First-principles data

MEAM (force field) gives the (0001) facet of omega-phase titanium (10.4 Å film) a surface energy σ of 2.18 J m-2. When Ti (phase not stated) is measured, the mean surface energy is 1.7 J/m² (high temperature, printed temperature unit doubtful). PET-OMAD-S+D3(BJ) (machine-learned potential) predicts that the (100) surface of Na6PbO5 [I4mm] (3.9 Å film) has a surface energy σ of 1.41 J m-2. PET-OMAD-S (machine-learned potential) gives the (11-20) facet of CuMgSrSb<sub>2</sub> [P3m1] (4.4 Å film) a surface energy σ of 0.51 J m-2. rSCAN predicts that the (001) facet of gold [Fm-3m] (8.2 Å film) (remark: doubtful: it includes the strain energy of another functional's geometry) has a surface energy σ of 0.99 J m-2. When Au (Fm-3m) is measured, the mean surface energy is 1.39 J/m² (at melting point). PET-MAD-S 1.6 (machine-learned potential) predicts that the (010) facet of NbTa<sub>2</sub>Te<sub>6</sub> [C2/m] (7.2 Å film) has a surface energy σ of 0.47 J m-2. PBE+D4 predicts that the (001) facet of Bi<sub>2</sub>GaIn [P-4m2] (19.0 Å film) (remark: doubtful: it includes the strain energy of another functional's geometry) has a surface energy σ of 0.49 J m-2. MEAM (force field) predicts that the (001) facet of CuCo [P2/m] (18.2 Å film) has a surface energy σ of 1.41 J m-2. MACE-MPA-0 (machine-learned potential) gives the (0001) facet of InGaO<sub>3</sub> [R-3] (18.8 Å film) a surface energy σ of 1.20 J m-2.